Calculated properties

At the HSE06 level, orthorhombic MgHg2Te3(010) in Imm2, no. 44 (slab thickness = 13.8 Å) shows an ionisation energy of 5.75 eV.

At the vdW-DF-C09 level, tetragonal Pd8Sn(110) in I4/mmm, no. 139 (slab thickness = 5.9 Å) shows a calculated band gap of 0.00 eV.

At the HSE06 level, a thin (110)-oriented layer of Sc3BC3 (slab thickness of about 12 Å, indexed in the ordered cell, Sc atoms nearest the surface replaced with Hf) shows a work function of 3.52 eV.

According to PBEsol, Pd substituting for Ag (site 1 of 5) in Au3Ag12Cu in P4/mmm (1 in 24) has a DOS near EF (about ±0.4 eV) of 0.307 states/eV per atom.

According to WC, tetragonal Na2LiTeF in P4/mmm, no. 123 has an average volume per atom of 18.8 Å³ per atom.

At the HSE06 level, a Mn-on-Ca substitution in fluorite calcium fluoride (site fraction 1/8) shows a ΔE_sub of 3.79 eV.

According to r2SCAN, cubic AuGa2(111) in Fm-3m, no. 225 (slab thickness = 3.5 Å) has an average distance from each atom to its closest neighbor of 2.557 Å, a slab thickness between the outermost nuclei of 1.155 Å and a closest atom–atom distance of 2.557 Å.

At the r2SCAN level, a S-on-Cl substitution in tetragonal cesium silver indium chloride (Cs2AgInCl6) in I4/mmm, no. 139 (site fraction 1/18) shows a net spin magnetic moment per cell of 1 μ_B and a maximum site-projected spin moment of 0.558 μ_B.